Computed values

[r²SCAN+rVV10] Pm-3m BaNbO3(100) on Pnma SrHfO3(010): shortest distance across = 2.03 Å, interface dipole = 1.66 eV
[r²SCAN+rVV10] Fm-3m Al(100) on P-3m1 CaI2(0001), fit 2: shortest distance across = 3.78 Å, interface dipole = 0.274 eV
[r²SCAN+rVV10] ruthenium (10-10) on indium arsenide (110): shortest distance across = 2.38 Å, interface dipole = 0.658 eV
[r²SCAN+rVV10] I4/mmm In(110) on P63mc GaN(11-20), fit 2: shortest distance across = 2.20 Å, interface dipole = -0.322 eV
[r²SCAN+rVV10] Pm-3m YB6(110) on Fm-3m MgO(100): shortest distance across = 1.61 Å, interface dipole = 3.84 eV
[r²SCAN+rVV10] HoTl (110) on strontium metatantalate (001): shortest distance across = 2.24 Å, interface dipole = 0.620 eV
[r²SCAN+rVV10] niobium diselenide (0001) on lead tetrafluoride (001): shortest distance across = 2.87 Å, interface dipole = -2.57 eV
[r²SCAN+rVV10] ruthenium aluminide (100) on boron suboxide (10-11): shortest distance across = 1.99 Å, interface dipole = -0.889 eV
[r²SCAN+rVV10] osmium (0001) on rhombohedral alumina (0001): shortest distance across = 2.46 Å, interface dipole = 2.49 eV
[r²SCAN+rVV10] P63/mmc Ru(10-11) on P21/c ZrO2(110): shortest distance across = 2.03 Å, interface dipole = 1.43 eV
[r²SCAN+rVV10] Co2MnSi (110) on potassium zinc fluoride (110): shortest distance across = 2.00 Å, interface dipole = 0.396 eV
[r²SCAN+rVV10] Fm-3m TiN(100) on P-3m1 MgO2H2(0001): shortest distance across = 1.84 Å, interface dipole = 1.48 eV
[r²SCAN+rVV10] Co2MnSi (110) on SiGe (110): shortest distance across = 2.22 Å, interface dipole = -0.0143 eV
[r²SCAN+rVV10] iridium oxide (100) on tetragonal zirconia (100): shortest distance across = 1.93 Å, interface dipole = 2.03 eV
[r²SCAN+rVV10] cubic tantalum nitride (100) on indium disilicate (010), coincidence cell 2: shortest distance across = 2.01 Å, interface dipole = -0.697 eV
[r²SCAN+rVV10] indium (110) on sodium iodide (100): shortest distance across = 3.53 Å, interface dipole = 0.307 eV